Simulation summary

- Cd4LuMn2S18Sc2Tl3Zn6 [No. 166]: r2SCAN net magnetic moment μ 0.00 μB/atom
- Ir5Bi [P4/nmm]: r2SCAN net magnetic moment μ 0.00 μB/atom
- Al2Ca3Co5Si5 [No. 25]: r2SCAN net magnetic moment μ 0.00 μB/atom
- Lu2ZnS4 [Fd-3m]: r2SCAN net magnetic moment μ 0.00 μB/atom
- GdHfLiO4 [No. 57]: r2SCAN net magnetic moment μ 0.00 μB/atom
- As2Se3V3 [No. 194]: r2SCAN+rVV10 net magnetic moment μ 0.00 μB/atom
- Au7CSn2 [No. 131]: r2SCAN net magnetic moment μ 0.00 μB/atom
- B6CoScV [No. 51]: r2SCAN net magnetic moment μ 0.00 μB/atom
- GaInMgSe4 [No. 82]: r2SCAN+rVV10 net magnetic moment μ 0.00 μB/atom
- CrSeAt [Pmmn]: r2SCAN+rVV10 (remark: the magnetic order is undecided) net magnetic moment μ 1.00 μB/atom
- AsInMnO5 [No. 14]: r2SCAN+U+rVV10 net magnetic moment μ 0.00 μB/atom
- BaLa2MnO6 [Cm]: r2SCAN+U (remark: the magnetic order is undecided) net magnetic moment μ 0.30 μB/atom